First-principles data

B on Si's site near the interface of SiO2 on Si(001) (model 3), at a depth of 3.5 Å in the Si from interface 1 by DFT (r2SCAN) (remark: one site in one model; shallow levels aren't counted) => Fermi-level-independent charge state within the band gap of Si -1 e
O vacancy near the interface of HfO2/SiO2 on Si(110), SiO2 side of interface 1 between the upper Si(110) surface and amorphous SiO2, depth 1.9 Å, site coordinated to 2 Si by hybrid DFT (HSE06) (remark: one site in one model; shallow levels aren't counted) => Fermi-level-independent charge state within the band gap of Si 0.00 e
O vacancy near the interface of Hf0.5Zr0.5O2/SiO2 on Si(001), 3.6 Å into the amorphous Hf0.5Zr0.5O2 from interface 2, the first interface of SiO2 with Hf0.5Zr0.5O2, at a site bonded to 1 Hf + 3 Zr by hybrid DFT (HSE06) (remark: one site in one model; shallow levels aren't counted; the defect moves or rebonds away from this site; a lower structure may be missing) => Fermi-level-independent charge state within the band gap of Si 2 e
interstitial Fe near the interface of Si4O5N2 on Si(001), 0.2 Å into the Si from interface 2, bonded to 1 N + 4 Si at charge +2, bonded to 1 N + 5 Si at charge -1 by hybrid DFT (HSE06) (remark: one site in one model; shallow levels aren't counted) => Fermi-level-independent charge state within the band gap of Si 1 e
oxygen vacancy with added fluorine near the interface between HfO2 and (001) silicon, 6.5 Å into the amorphous HfO2 from interface 1, the upper (001) face of silicon against HfO2 by DFT (r2SCAN) (remark: one site in one model; shallow levels aren't counted) => Fermi-level-independent charge state within the band gap of Si 1 e